Computed values

crystal & symmetry & case & functional & calculated min. direct gap [eV] \\
\hline
SiGe & P63mc & -4.5% biaxial strain in the (0001) plane, other dimensions held & PBE0 & 2.036 \\